r2SCAN meta-GGA predicts that Ag at the Σ7 (321)[-111] symmetric tilt grain boundary in bcc Mo (most stable site, one solute atom per 0.93 nm²) has a smallest Ag-Mo spacing around the Ag solute of 2.77 angstrom, a q_Bader of the Ag solute of -0.48 e and an atomic volume of the Ag solute (Voronoi) of 19.2 Å³.